Calculated properties

According to rVV10, a sheet of CoTeBr (Pmmn) (2 layers) has a work function φ of 5.82 eV.
At the PBEsol level, the (001) FeCoNi₃ surface (No. 63) (thickness t = 5.2 Å) shows a work function φ of 4.88 eV.
According to N12, the (110) CoV surface (No. 221) (thickness t = 10.1 Å) has a work function φ of 4.29 eV.
At the PBEsol level, the (010) Y₆ZnSe₅ surface (No. 12) (thickness t = 18.2 Å) shows a work function φ of 2.90 eV.
According to r2SCAN, the neutral V_Sn defect (site 2 of 2) in a sheet of ordered Sn₀.₅Ge₀.₅Se (supercell of 32 atoms) (remark: doubtful) has a work function φ of 4.84 eV.
According to LDA, the (110) surface of Ti2ZnAl (P4/mmm) (5.9 Å film) has a work function φ of 3.55 eV.
According to HSE06, the (11-20) Hf₃C₂ surface (No. 166) (thickness t = 6.5 Å) has a work function φ of 3.21 eV.
At the LDA level, an atomically thin sheet of MnSnS₄ (No. 10) (N = 2 layers) shows a work function φ of 6.38 eV.
According to HSE06, the (010) Sr₈RhAu₂ surface (No. 12) (thickness t = 9.6 Å) has a work function φ of 2.42 eV.
According to LDA, the (11-20) rocksaline MgMoN₂ surface (thickness t = 5.8 Å) has a work function φ of 3.80 eV.
At the MS-PBEl level, the (100) Zr₂Ta₃Ge₄ surface (No. 14) (thickness t = 13.0 Å) shows a work function φ of 4.42 eV.
At the r2SCAN+SOC level, the (110) PtAg surface (No. 129) (thickness t = 7.9 Å) shows a work function φ of 4.81 eV.
According to HSE06, the (10-11) Ir₃Cu₂ surface (No. 166) (thickness t = 6.9 Å) has a work function φ of 4.93 eV.
At the optB86b-vdW level, the (100) surface of TiAlN (I-4m2) (8.3 Å film) shows a work function φ of 3.66 eV.
At the vdW-DF3-opt2 level, the (10-10) V₃Mo₃Si₂ surface (No. 155) (thickness t = 9.7 Å) shows a work function φ of 4.42 eV.
At the r2SCAN level, a (10-11) surface slab of BaFe₂H₆ (thickness ≈ 9 Å, indices referred to the ordered cell, F substituted for the outermost H) shows a work function φ of 4.06 eV.
According to HSE06, the (10-10) BaPdAg₂In₄ surface (No. 166) (thickness t = 5.4 Å) (remark: doubtful) has a work function φ of 3.56 eV.
According to v2-sregTM, an atomically thin sheet of MoReS₃Se (No. 10) (1 ML) (remark: doubtful) has a work function φ of 4.74 eV.
At the PBEsol+D3 level, the (11-20) InGa₄Bi surface (No. 191) (thickness t = 7.1 Å) shows a work function φ of 4.08 eV.
According to PBEsol, a (010) film of Ti4Fe2As3 (about 11 Å thick ({10-10} on the underlying hexagonal axes)) has a work function φ of 4.00 eV.
At the r2SCAN level, the (0001) Ni₃AuSb₈ surface (No. 148) (thickness t = 3.6 Å) shows a work function φ of 4.33 eV.
At the PBEsol level, the (010) CoMnS₃ surface (No. 11) (thickness t = 9.8 Å) (remark: doubtful) shows a work function φ of 5.28 eV.
According to r2SCAN, the (001) MnGaGe surface (No. 139) (thickness t = 11.5 Å) has a work function φ of 4.86 eV.
At the PBEsol level, the (11-20) surface of Co3NiCu3 (R3m) (4.9 Å film) shows a work function φ of 4.54 eV.